Computed values

B2GP-PLYP-D3(BJ)//ωB97X-D3(BJ) run on gas-phase dissociative ionization e⁻ + Nb(SiMe3)Cl4 → Nb(SiMe3)Cl3 + Cl⁺ + 2 e⁻ (remark: not checked against measurements) finished: thermochemical threshold at 0 K = 16.34 eV
r2SCAN+rVV10 run on non-crystalline As2Se3, one CO molecule (remark: not checked against measurements; a learned potential made the glass) finished: binding energy at the deepest site in the host (free gas as zero, negative if bound, median across 5 cells) = -0.16 eV, zero-point-corrected solution energy at the lowest-energy site (gas-phase reference, negative when bound, median over 5 cells) = -0.13 eV
RPBE run on O diffusion along the Σ9 (221)[1-10] symmetric tilt grain boundary in bcc W (remark: the same calculation in r2SCAN missed its lab check) finished: segregation energy, E_seg, with respect to the most stable bulk site in W (negative for attraction) = -3.27 eV
r2SCAN+rVV10 run on aminated monoclinic HfO2(001), with 3.8 bridging NH2 and 3.8 bridging OH per nm², reaction N-H* + AlMe3 → N-AlMe2* + CH4 (first ligand exchange), 1.06 nm² supercell finished: post-reaction HOMO level of the slab relative to E_vac (any gaseous by-product removed) = -6.03 eV, lowest unoccupied orbital energy of the slab on the vacuum scale after the step, once any gaseous product has left = -2.38 eV, Δμ_z per cell (z outward, surface after the step minus surface before, any gaseous product removed) = -0.33 e Å
HSE06 ΔSCF on r2SCAN+rVV10 geometries run on clean InP(110), surface P atom (bonded to 3 In, and to Mo of the adsorbate; 0.3 Å below the adsorbate-free surface's top heavy atom) beside intact adsorbed MoO2Cl2, 0.68 nm⁻² coverage (remark: its lab check passed, but had no case like this) finished: binding energy E_b of the phosphorus 2p3/2 level with respect to the vacuum level of the surface without adsorbates (calibrated to one measured line) = 133.82 eV, P 2p3/2 relative binding energy (substrate line set to zero) = 0.48 eV
HSE run on diamond cubic Si in Fd-3m, C on Si's site next to interstitial Cl, net spin 0 μB at charge +1 and 1 μB at charge 0 (remark: from an extrapolated curve; such barriers missed their lab check, and real ones can be far lower) finished: ΔE_b for electron capture, q = +1 (classical, from potential energy curves along the configuration coordinate) = 0.02 eV, Marcus barrier for electron capture in charge state +1 = 0.00 eV, classical hole capture barrier at charge 0 from the configuration coordinate diagram = 1.50 eV, Marcus hole-capture barrier, q = 0 = 0.88 eV
HSE run on c-boron nitride, antisite N on the B sublattice (N_B), charge +1, spin 1/2, about C3v symmetry, nucleus: B with 4 N at 1.51 to 1.57 Å, 1.51 Å from the atom with the most spin, mean of 3 alike (remark: the sign means little, as η is near 1) finished: ¹¹B nuclear quadrupole coupling eQV_zz/h = -0.31 MHz, asymmetry parameter of the electric-field-gradient (EFG) tensor = 0.91
r2SCAN-D4/SMD//B3LYP-D4 with no outer waters run on aqueous conversion of [Ce(CHO2)(H2O)7]²⁺ (dodecahedral, doublet, ligand bound by 1 carboxyl O) to [Ce(CHO2)(H2O)7]²⁺ (capped square antiprismatic, doublet, ligand bound by 2 carboxyl O), ligand, in any protonation state: formate (remark: not checked against measurements; Ce's f orbital was held fixed, which can move it by several kJ/mol) finished: standard free energy change ΔG° at 25 °C = 4.0 kJ mol⁻¹
a mean-field microkinetic model on optB88-vdW//rev-vdW-DF2 (worse than guessing on published processes) run on thermal ALD of CuAl on Al/Cu-terminated η2-CuAl(001) (axes b < c < a) from [Cu(Me-amd)]2, then AlCl3, then H2, doses: 10 Pa for 2 s then 100 Pa for 10 s then 100 Pa for 10 s, with 5 s purges, Me-amd: N,N'-dimethylacetamidinate (remark: this model missed its lab check; growth from the precursor alone may be false; the precursor already loosens a ligand as it lands; the model has no sink for the precursor's carbon, so any that stays limits growth; saturation is unsure, as dense layers rebuild the surface; no growth of CuAl, with solid C favoured; that may be false, as this functional puts deposition too far uphill; not yet steady; a gap in growth may be false, as a full layer can jam in the model) finished: net areal density of Al atoms added per cycle at 300 °C = 0.00 atoms/nm², net areal density of Cu atoms added per cycle at 300 °C = 0.064 atoms/nm²
r²SCAN run on amorphous oxide of In and Ga in the atomic ratio 1:2, Ga atom (with a share of the trapped electrons; neighbours O at 1.84, 1.92 and 1.99 Å; nearest metal In at 2.58 Å; 4.33 Å from the defect) at interstitial H (charge -1; as a hydroxyl; nearest metals Ga at 2.4 Å, In at 2.7 Å, Ga at 2.8 Å, Ga at 3.1 Å and Ga at 3.2 Å) (remark: such values missed their lab check; a learned potential made the glass; metals trap two of the electrons, and in HSE06 such forms are almost never as stable as charge +1; includes a lasting rearrangement of the glass; the sign means little, as η is near 1) finished: ⁷¹Ga NMR quadrupolar coupling parameter C_Q = 27.2 MHz, EFG tensor asymmetry = 0.85
r2SCAN + Landauer transport run on substitutional Mo on the Cu sublattice at the (211) twin boundary of θ-CuAl2, segregant areal density 2.71 nm^-2 (remark: this method missed its lab check on pure metals' clean boundaries; may include another fault beside the boundary; may not be converged) finished: Δγ_GB (specific resistance change from the clean GB) = 0.277 fΩ m², specific resistance (resistance × area) = 1.19 fΩ m², mean electron reflectance = 53.1 %, Landauer conductance per unit cross-sectional area = 0.4461 ×10¹⁵ S/m²
PBEsol on r2SCAN geometries run on ditantalum carbide in P-3m1, Au solute, element-rich limits at μ_i = μ_i(pure element) or where a vacancy formation energy reaches zero, other compounds neglected (remark: the same calculation in r2SCAN missed its lab check) finished: equilibrium E_a for Ta-vacancy-assisted diffusion from the ground-state site, Ta-rich = 7.53 eV, Q (V_Ta mechanism, equilibrium, C-rich, from the most stable site) = 6.53 eV
one-shot HSE06 on r2SCAN+rVV10 orbitals and geometries run on m-HfO2 (001) slab in vacuum (P21/c, 6 cation layers), bare 2×1 supercell of 53 Å² with 1 Y substituting for Hf and 1 interstitial H, dopants in the surface cation layer (remark: the same calculation in r2SCAN+rVV10 missed its lab check) finished: E_seg (vs. film center, negative = favorable) = -2.034 eV per Y
PW6B95-D3(BJ)//ωB97X-D3(BJ) run on Rh(hfac)(CO)2 + AlCl3 → RhCl(CO)2 + Al(hfac)Cl2 (gas phase), hfac: hexafluoroacetylacetonate (remark: not checked against measurements) finished: enthalpy of the singlet transition state for step 1 of 2 relative to the separated reactants at 298 K = -74.6 kJ mol⁻¹
r²SCAN run on W atom dissolved interstitially in amorphous GeS2, charge state +4, averaged over the lowest-energy site in each cell (remark: a learned potential made the glass; the guest binds to a flaw of the glass in some cells) finished: net atomic charge of W from Bader analysis = 1.75 e, spin moment of the whole cell (N↑ − N↓) = 0.0 μB
r2SCAN molecular dynamics run on reconstructed bare β-Si3N4(0001), one impact of a neutral 5 eV O atom, 0° off-normal, 0 K slab, initial line of flight 1.78 Å from N (z = 0.8 Å) and 0.46 Å from Si (z = 1.9 Å), depth z positive into the slab from the outermost host atom (remark: the total energy wasn't well conserved; one trajectory, not a mean) finished: potential energy change ΔV at 54.7 fs along the trajectory = 1.42 eV, potential energy change ΔV at 68.2 fs along the trajectory = 0.23 eV, potential energy change ΔV at 82.1 fs along the trajectory = 0.46 eV, potential energy change ΔV at 103.3 fs along the trajectory = 0.14 eV, potential energy change ΔV at 165 fs along the trajectory = 0.09 eV, potential energy change ΔV at 207.1 fs along the trajectory = 0.05 eV
ωB97M-V//ωB97X-D3(BJ) run on the gas-phase dissociation Mo(CO)5(SMe2)⁺ → Mo(CO)4(SMe2)⁺ + CO (remark: not checked against measurements; far from the other functionals) finished: ΔE_diss(0 K) = 1.34 eV
r2SCAN + one-dimensional multiphonon theory with HSE06 coupling run on 4H-carborundum, Si-vacancy pair (Si_C–v_C), kk configuration on C sites, total magnetic moment 0 μ_B for q = +2 and 1 μ_B for q = +1 (remark: from an extrapolated curve; other routes probably dominate; such values missed their lab check badly, and real capture can be far faster) finished: electron-capture cross section of the +2 charge state at room temperature, direct multiphonon process = 1.7e-20 cm²
PBEsol on HSE06 geometries run on zircon-type hafnium(IV) silicate, Si-vacancy pair (Si_Hf–v_Hf), charge -1, spin 1/2, about C1 symmetry, nucleus: O with 1 Si at 1.63 Å and 2 Hf at 2.11 to 2.32 Å, 2.78 Å from the atom with the most spin finished: ¹⁷O isotropic hyperfine coupling constant = -3.28 MHz, uniaxial hyperfine constant b of the oxygen-17 nucleus (A∥ = a + 2b) = -6.27 MHz, oxygen-17 quadrupole coupling constant (QCC) = 2.59 MHz, spin density integrated over the atom's Voronoi cell = 0.038 electrons
PBEsol on r2SCAN+rVV10 geometries run on short-circuited Pt(111)/Hf0.5Zr0.5O2(111)/Pt(111) capacitor with the film in the ferroelectric Pca2_1 phase, 6 cation planes thick, ordered alloy, fcc Pt strained to fit the film, abrupt single-domain model, polarization counted from cubic fluorite, with La in place of all the outermost cations and 1/2 O removed for each outermost cation at its top interface, polarized toward the top interface (remark: not checked against measurements; an electrode reconstructed) finished: electric field across the film thickness (negative when opposing the polarisation) = 3.5 MV/cm
HSE06 on r2SCAN geometries run on amorphous In-Ga-Zn-O (In:Ga:Zn = 5:1:3), In atom (bonded to 5 O at 2.05 to 2.26 Å), no defects, quench #5 (remark: such values missed their lab check, which had only other elements; a learned potential made the glass) finished: quadrupole coupling constant C_Q of ¹¹⁵In = 141 MHz
RPBE run on stepped Pt(100) surface with a single Al adatom at a close-packed step (remark: the same calculation in r2SCAN+rVV10 missed its lab check on metal adatoms) finished: adsorption energy at the step foot, relative to the free atom (negative = bound) = -5.469 eV
optB88-vdW//rev-vdW-DF2 run on the reaction HCHO* → CH2* + O* on Ir(111) precovered with 1.9 (Cp) per nm², 1.61 nm² cell (remark: the same calculation in rev-vdW-DF2 missed its lab check on clean surfaces' barriers; an adsorbed state may be short-lived; the layer has a lower arrangement that the search missed) finished: reverse activation energy relative to the separately adsorbed products = 1.10 eV
r2SCAN+rVV10 run on In-doped antipolar orthorhombic Pbca ZrO2 with 6.25% In on the cation sites and 1.56% charge-compensating O vacancies on the O sites, epitaxial constraint: polar phase (001), biaxial strain +2%, orientation of lowest energy for this phase, 1 SQS, Zr30In2O63 (remark: not checked against measurements) finished: ΔE vs. polar Pca21 film = -19.7 meV per formula unit